DFT results

wurtzite AlN, defect pair of a missing nitrogen atom and gallium replacing aluminum (v_N–Ga_Al), M_tot = 1 μ_B at q = +2, M_tot = 0 μ_B at q = +1 by hybrid DFT (HSE06) (remark: such energies were too low in their lab check) → classical (Franck-Condon) emission energy for radiative electron capture at charge +2 3.54 eV, vertical photoionization energy for hole emission from charge state +2 2.05 eV
tetragonal TiSrO3, iridium replacing titanium (Ir_Ti), M_tot = 1 μ_B at q = 0, M_tot = 0 μ_B at q = -1 by DD-r²SCAN (remark: depends on the cell's size; may include a distortion of the host itself; such values missed their lab check) → classical (Franck-Condon) emission energy for radiative electron capture at charge 0 0.85 eV, vertical defect-to-conduction-band transition energy, initial charge -1 2.45 eV, Eem for hole capture at q = -1 (vertical, if radiative) 1.30 eV, vertical photoionization energy for hole emission from charge state 0 2.90 eV
ZB InP, indium interstitial (In_i), M_tot = 1 μ_B at q = +2, M_tot = 0 μ_B at q = +1 by hybrid DFT (HSE06) (remark: such energies were too low in their lab check) → classical (Franck-Condon) emission energy for radiative electron capture at charge +2 0.33 eV, vertical defect-to-conduction-band transition energy, initial charge +1 0.71 eV, Eem for hole capture at q = +1 (vertical, if radiative) 0.64 eV, vertical photoionization energy for hole emission from charge state +2 1.02 eV
A-La2O3, bismuth replacing lanthanum (Bi_La), M_tot = 1 μ_B at q = +1, M_tot = 0 μ_B at q = 0 by hybrid DFT (HSE06) (remark: one charge is never the lowest (negative U); such energies were too low in their lab check) → classical (Franck-Condon) emission energy for radiative electron capture at charge +1 3.45 eV, vertical defect-to-conduction-band transition energy, initial charge 0 5.17 eV
zinc-blende SiGe (space group F-43m), C on Si's site next to a vacancy of Ge, an ordered alloy, net spin 0 μB at charge 0 and 1 μB at charge -1 by HISS (remark: the same atoms are lower as another defect; the spin is unsure; may be a broken-symmetry spin state; such values missed their lab check) → classical (Franck-Condon) emission energy for radiative electron capture at charge 0 0.34 eV, vertical defect-to-conduction-band transition energy, initial charge -1 0.98 eV, Eem for hole capture at q = -1 (vertical, if radiative) 0.38 eV, vertical photoionization energy for hole emission from charge state 0 1.01 eV
wurtzite GaN, defect pair of a nitrogen interstitial and indium replacing gallium (N_i–In_Ga), M_tot = 1 μ_B at q = 0, M_tot = 0 μ_B at q = -1 by HISS (remark: the pair isn't bound at some charges; such values missed their lab check) → classical (Franck-Condon) emission energy for radiative electron capture at charge 0 0.08 eV, vertical defect-to-conduction-band transition energy, initial charge -1 1.97 eV, Eem for hole capture at q = -1 (vertical, if radiative) 2.09 eV, vertical photoionization energy for hole emission from charge state 0 3.98 eV
monoclinic ZrO2 (space group P21/c), nitrogen replacing oxygen (N_O), on O bonded to 3 Zr at 2.09 Å on average, magnetization 0 μB per cell at charge +5 and 1 μB per cell at charge +4 by DD-r²SCAN (remark: it has rearranged away from the named sites; such values missed their lab check) → classical (Franck-Condon) emission energy for radiative electron capture at charge +5 3.50 eV
HfZrO4 (space group Pc), Ta on Hf's site, net spin 1 μB at charge -2 and 0 μB at charge -3 by HISS (remark: one charge is never the lowest (negative U); a lower electronic state was found; the host also self-traps holes; such values missed their lab check) → Eem for hole capture at q = -3 (vertical, if radiative) 4.60 eV
α-Al2O3 (space group R-3c), Mg on Al's site next to interstitial H, net spin 1 μB at charge +1 and 0 μB at charge 0, in a metastable form at charge +1 by HISS (remark: one charge is never the lowest (negative U); such values missed their lab check) → classical (Franck-Condon) emission energy for radiative electron capture at charge +1 6.80 eV, vertical photoionization energy for hole emission from charge state +1 2.65 eV
β-Si3N4, defect pair of the hydrogen interstitial and a missing nitrogen atom (H_i–v_N), N sublattice position coordinated by 3 Si atoms, mean separation 1.73 Å, total spin magnetization 1 μB (charge state +1), 0 μB (charge state 0), metastable state of the +1 defect by hybrid DFT (HSE06) (remark: one charge is never the lowest (negative U); such energies were too low in their lab check) → classical (Franck-Condon) emission energy for radiative electron capture at charge +1 3.28 eV, vertical photoionization energy for hole emission from charge state +1 2.49 eV
zinc-blende GaAs (space group F-43m), defect pair of a missing gallium atom and tellurium replacing arsenic (v_Ga–Te_As), M_tot = 1 μ_B at q = -1, M_tot = 0 μ_B at q = -2 by DD-r²SCAN (remark: such values missed their lab check) → classical (Franck-Condon) emission energy for radiative electron capture at charge -1 0.56 eV, vertical photoionization energy for hole emission from charge state -1 0.79 eV
Si-I, defect pair of the chromium interstitial and a substitutional indium dopant (Cr_i–In_Si), M_tot = 4 μ_B at q = +1, M_tot = 5 μ_B at q = 0 by HISS (remark: such values missed their lab check) → classical (Franck-Condon) emission energy for radiative electron capture at charge +1 0.88 eV, vertical defect-to-conduction-band transition energy, initial charge 0 1.08 eV, Eem for hole capture at q = 0 (vertical, if radiative) 0.34 eV, vertical photoionization energy for hole emission from charge state +1 0.54 eV
beta-Ga2O3 (space group C2/m), Ti on Ga's site next to a vacancy of O, on the Ga site with 6 O neighbours at a mean 2.00 Å and the O site with 3 Ga neighbours at a mean 1.87 Å, net spin 0 μB at charge +1 and 1 μB at charge 0 by DFT (r2SCAN) (remark: the pair isn't bound at some charges; the host also self-traps holes; such energies were too low in their lab check) → Eem for hole capture at q = 0 (vertical, if radiative) 1.72 eV
4H-SiC (space group P63mc), Al on Si's site next to a vacancy of C, on the hexagonal site of C and the quasi-cubic site of Si, net spin 0 μB at charge +1 and 1 μB at charge 0, in a metastable form at charge +1 by HISS (remark: such values missed their lab check) → classical (Franck-Condon) emission energy for radiative electron capture at charge +1 0.93 eV, vertical defect-to-conduction-band transition energy, initial charge 0 1.92 eV, Eem for hole capture at q = 0 (vertical, if radiative) 1.76 eV, vertical photoionization energy for hole emission from charge state +1 2.75 eV
rock-salt MgO, rhenium replacing magnesium (Re_Mg), M_tot = 2 μ_B at q = +3, M_tot = 3 μ_B at q = +2 by hybrid DFT (HSE06) (remark: such energies were too low in their lab check) → classical (Franck-Condon) emission energy for radiative electron capture at charge +3 4.25 eV, vertical photoionization energy for hole emission from charge state +3 2.29 eV
monoclinic HfO2, oxygen divacancy (v_O–v_O), on O bonded to 3 Hf at 2.08 Å on average and O bonded to 3 Hf at 2.08 Å on average, magnetization 1 μB per cell at charge +3 and 0 μB per cell at charge +2 by DFT (r2SCAN) (remark: the pair isn't bound at some charges; such energies were too low in their lab check) → classical (Franck-Condon) emission energy for radiative electron capture at charge +3 1.08 eV, vertical defect-to-conduction-band transition energy, initial charge +2 2.88 eV